| compound | space group | system | theory | remark | result |
|---|---|---|---|---|---|
| TS2 for H3O⁺-promoted hydrolytic cleavage of the Si–O bond of Si(OH)2F–OSi(OH)3, a cluster model of SiO2, in water | - | 2 further explicit waters, etchant at 1 mol/L, associative path; at this point: H transfer | ωB97M-V/SMD//B3LYP-D4 | - | Si(central)–O(leaving) Wiberg index 0.44; charge of the central Si in Knizia's intrinsic atomic orbital scheme 1.96 e; IAO atomic charge on the departing O atom -0.90 e |
| (0001) face of wurtzite-structure ZnO after hydroxylation, carrying 5.6 OH bridges per nm² | - | surface O atom (bonded to 2 Zn, and to Ga of the adsorbate; 0.1 Å above the adsorbate-free surface's top heavy atom) beside the adsorbed product of the step O-H* + O-GaMe2* → (O)2GaMe* + CH4 (earlier: GaMe3 binds at O-H and loses Me as CH4), coverage 0.92 per nm² | HSE06 ΔSCF on r2SCAN+rVV10 geometries | its lab check passed, but had no case like this; the slab has an unscreened polarization field; the slab's own field lowers the top's lines by roughly 0.2 eV against the substrate's; the product may have lower forms | O 1s binding energy (referenced to the vacuum level of the adsorbate-free surface, calibrated to one measured line) 532.29 eV; E_B(O 1s) − E_B(substrate O 1s) -0.82 eV |
| monoclinic ZrO2(-111) hydroxylated to 4.5 bridging OH/nm² | - | reaction O-H* + O-Zr(NEt2)3* → (O)2Zr(NEt2)2* + HNEt2 (later ligand exchange; following O-H* + Zr(NEt2)4 → O-Zr(NEt2)3* + HNEt2; the grafted Zr is bonded to two O of the surface), 1.33 nm² cell | r2SCAN+rVV10 | - | highest occupied orbital energy E_HOMO of the unreacted slab (vacuum level at zero) -4.70 eV; vacuum-referenced LUMO level of the slab prior to the reaction -1.72 eV; Δμ_z per cell at the TS relative to the surface before reaction (z along the outward normal) -0.02 e Å |
| 4H-SiC(0001) surface with each topmost Si atom terminated by one H atom | - | etch step (*C)3Si• + XeF2(g) → (*C)3SiF + XeF(g) (the dangling bond taking F from XeF2), 0.98 nm² cell | HSE06-D3(BJ)//r2SCAN+rVV10 | this method missed its lab check on barriers; no saddle was found; on the hexagonally stacked one of this polytype's two terraces; semilocal DFT tends to lower or remove radicals' barriers | overall activation energy (maximum energy rise from any state to any later state, desorption included) 0.19 eV |
| α-cristobalite SiO2(101) slab bearing 4.9 single silanols (≡Si-OH) per square nanometer of surface | - | band of the Mo-O stretch of O bonded to Mo (the lower in wavenumber of 2 such; one mode per cell) at the reacting site after the step O-SiMe3* + MoO2Cl2 → O-MoO2Cl* + SiMe3Cl (earlier: SiMe3(NMe2) binds at O-H and loses NMe2 as HNMe2), 1.6 nm² cell | PBEsol | not checked against measurements; the product may have lower forms; rough, from few k-points | per-cell infrared absorption intensity summed over x and y in the surface plane 230 km/mol |
| interstitial H in amorphous In-Hf oxide (In:Hf = 5:1) | - | Fermi level at the conduction band minimum, against ½H2 | r2SCAN | a learned potential made the glass; not checked against measurements; some of its traps are shallow in r2SCAN, and may ionise in a larger cell | σ(E_f) over sites, q = -1 0.49 eV |
| alpha-Al2O3 | - | N-Mg pair (N_O–Mg_Al), charge -1, spin 1/2, about C1 symmetry, nucleus: Al with 5 O at 1.88 to 1.97 Å and 1 N at 1.96 Å, 1.96 Å from the atom with the most spin | HSE06 | - | ²⁷Al quadrupolar coupling constant -5.03 MHz; electric field gradient asymmetry parameter 0.45; spin-up minus spin-down electron count in the atom's Voronoi cell 0.001 electrons; PAW-sphere s spin population of the atom -0.002 electrons; p-orbital spin population in the atom's PAW sphere -0.002 electrons; d-orbital spin population in the atom's PAW sphere 0.001 electrons |
| dimerized Si(100) (2×1) fully covered by OH/H pairs, one per dimer, with the OH groups in line along one side of the row | - | intact adsorbed NEt3, coverage 0.85 per nm² | r2SCAN on r2SCAN+rVV10 geometries | the surface is metastable, as it has a lower form | ΔE_vac relative to the adsorbate-free surface -0.52 eV |
| perovskite BaZrO3 with 1 Ba vacancy and 1 O vacancy in 8 formula units | - | lowest arrangement found, stress-free, space group Amm2, pseudocubic axes a ≤ b ≤ c | PBEsol | the same calculation in r2SCAN+rVV10 missed its lab check | soft-mode frequency ω_s in the a direction 195 1/cm; soft phonon frequency for polarization along b 195 1/cm; soft-mode frequency ω_s in the c direction 91 1/cm; soft-mode share of the a-axis lattice permittivity 0.17; fraction of the b-axis ionic permittivity due to the soft mode 0.17; soft-mode fraction of the ionic dielectric constant along c 0.26 |
| amorphous oxide of In and Zn in the atomic ratio 2:1 | - | O atom (bonded to 3 In and 1 Zn; 3.33 Å from the defect) at an O vacancy holding one H (charge -1; as H on metal; the missing O was bonded to 4 In; nearest metals In at 2.0 Å, In at 2.2 Å, In at 2.3 Å, In at 2.6 Å and Zn at 3.5 Å) | HSE06 on r2SCAN geometries | such values missed their lab check; a learned potential made the glass; it may ionize in a larger cell; metals trap two of the electrons, and in HSE06 such forms are almost never as stable as charge +1 | ¹⁷O NMR quadrupolar coupling parameter C_Q 1.14 MHz |
| the aqueous cleavage of the Si-O bond of Si(OH)3-OAl(OH)2(H2O) (a cluster model of a silicate of Al) by water (helped by H3PO4) | - | 3 further explicit waters, etchant at 1 mol/L, associative path | ωB97M-V/SMD//B3LYP-D4 | this method missed its lab check; includes the metal's uptake of water; the metal may hold too few waters; forms with a further bridge, which can be much lower, were left out | Gibbs energy ΔG of the post-reactive complex relative to the reactants at infinite separation (25 °C) -8.4 kJ mol⁻¹ |
| In3AlAs4 | #215 | Nb incorporated on the Al sublattice, an ordered alloy | DD-RSH-CAM | - | r_min(Nb–As), charge state q = +2 2.48 angstrom; magnitude of the Nb displacement from its lattice site for defect charge +2 0.01 angstrom |